According to DFT (PBEsol), InAlO₃ (R3m) has an enthalpy of formation of -2.37 eV per atom.

At the r2SCAN meta-GGA level, ZnGe₃O₇ (C2) shows an average distance from the Zn site to its 4 nearest neighbors of 1.995 Å.

At the DFT (PBE) level, quartz-type aluminum arsenate ((0001) plane strained biaxially by +3%) shows a lattice strain Δd/d_0 of the (0001) planes of -1.353 %.

According to DFT (PBE), TiMoSi₄ (F222) (+4.5% strain along the [001] axis, no transverse cell relaxation) has a nearest-neighbor distance averaged over all atoms of 2.584 Å, a shortest Ti–neighbor distance in the first coordination shell of 2.634 Å and a longest Ti bond length in the first coordination shell of 3.266 Å.

At the DFT (PBE) level, Hf2Zr4C3N3 (C2/m) (+2.4% biaxial strain in the (100) plane, other dimensions held) shows an electronic density of states near the Fermi level (within about 0.4 eV) of 0.261 states/eV per atom, an elastic strain energy of 24.86 meV per atom and a direction-averaged in-plane stress σ_ip (positive for tension) of 12.78 GPa.

At the r2SCAN meta-GGA level, Al2PAs (R3m) (+1% biaxial strain in the (0001) plane) shows a volume of 22.1 A^3/atom.

According to PBE+D3(BJ), VMoSSeTe₂ (P3m1) (external pressure of 1 GPa) has a volume of 20.5 A^3/atom.

At the DFT (PBEsol) level, Co3Ni3Cd2N2 (Pmmm) (+3% uniaxial strain along [100]) shows a volume of 11.0 A^3/atom.

According to DFT (PBE), Sb₂AlP₂As (P3m1) has a volume of 30.6 A^3/atom.

According to DFT (PBE), double perovskite Sr₂AlSbO₆ (+1.5% axial strain in the [110] direction) has a static dielectric constant ε_0 of 22.0.

At the SevenNet-l3i5 (machine-learned potential) level, Nb₄AsP₃ (Pmm2) shows a volume of 16.7 A^3/atom.

According to PET-OMat-S (machine-learned potential), Co₂Pd₂Si₃Ge (Pm) (remark: without LO-TO splitting) has a maximum zone-center phonon frequency (no LO-TO splitting) of 428 cm⁻¹.

At the rev-vdW-DF2 level, NbWSe₂Te₂ (P3m1) ((0001) plane strained biaxially by +1.5%) shows an electronic density of states near the Fermi level (within about 0.2 eV) of 0.561 states/eV per atom, an elastic strain energy of 4.802 meV per atom and a direction-averaged in-plane stress σ_ip (positive for tension) of 2.255 GPa.

According to DFT (PBEsol), YPtZn (I4mm) (sheared by +1.5% between the [001] and [100] axes) has an electronic density of states near the Fermi level (within about 0.2 eV) of 0.447 states/eV per atom, an average v_F of 5.199 10⁵ m/s, an elastic strain energy of 0.395 meV per atom and a shearing stress (τ) of 0.463 GPa.

At the GFN1-xTB (tight binding) level, Al4P2AsSb (Pmm2) (at 4 GPa) (remark: without LO-TO splitting) shows a maximum zone-center phonon frequency (no LO-TO splitting) of 456 cm⁻¹.

According to rev-vdW-DF2, Cr₂O₃ (chromia) (R3̄c) (external pressure of 7.5 GPa) has a largest atomic spin magnetic moment of 2.575 μ_B. In the lab, Cr2O3 (R-3c) at ambient pressure shows an ordered moment of 2.76 μB (for Cr, extrapolated to 0 K).